First-principles data

Task: estimate the HISS+SOC result for NbNi [P4/mmm].
Answer: density of states within about 0.2 eV of the Fermi level 0.694 states/eV per atom and mean Fermi velocity 5.869 10⁵ m/s

Q: What does LDA give for a (11-20)-oriented surface of Ti2GaN [R3m] (t_film = 7.4 Å)?
A: The work function is 3.33 eV.